{"formula": "trigonal O6PtSrW", "sg": "P312, no. 149", "xc": "PET-OMAD-S (machine-learned potential)", "Voigt–Reuss–Hill shear modulus [GPa]": 37.33, "polycrystalline Young's modulus (Hill) [GPa]": 99.87, "C11 [GPa]": 181.0, "C12 [GPa]": 98.24, "C13 [GPa]": 75.21, "C33 [GPa]": 109.5}
{"formula": "tetragonal CSi4(101) surface", "sg": "I4_1/amd, no. 141", "case": "10.4-Å-thick slab", "xc": "HSE", "remark": "doubtful: it includes the strain energy of another functional's geometry", "surface formation energy [J/m2]": 1.27}
{"formula": "SrTeO4", "sg": "P2/c", "case": "(010) surface, 12.1 Å film", "xc": "PET-OMat-S+D3(BJ) (machine-learned potential)", "surface formation energy [J/m2]": 0.60}
{"formula": "rhombohedral Al8HfSc3", "sg": "R3m, no. 160", "case": "Mg incorporated on the Sc sublattice (next to 12 Al, 1 Hf and 3 Sc), 1 in every 12 substituted", "xc": "r2SCAN+SOC", "mean density of states in a window of roughly ±0.4 eV centred on EF [states/eV per atom]": 0.462}
{"formula": "monoclinic CrF6GaIn", "sg": "C2, no. 5", "case": "neutral In self-interstitial, 27-atom simulation cell, with respect to the elemental phases", "xc": "r²SCAN", "formation enthalpy [eV]": 0.86}
{"formula": "rhombohedral SiTi5", "sg": "R32, no. 155", "case": "neutral N in an interstitial position, simulation box of 24 atoms", "xc": "LDA", "mean density of states in a window of roughly ±0.4 eV centred on EF [states/eV per atom]": 1.032}
{"formula": "Nb2MoReSe8", "sg": "Pmm2", "case": "neutral Re-on-Nb antisite (site 2 of 2), 24-atom cell, from the pure elements", "xc": "r2SCAN+rVV10", "formation enthalpy [eV]": 1.25}
{"formula": "tetragonal Br4Cs2I2Pd", "sg": "I4/mmm, no. 139", "case": "neutral antisite I on the Br sublattice, 36-atom simulation cell, with respect to the elemental phases", "xc": "GGA-PBEsol", "formation enthalpy [eV]": 0.33}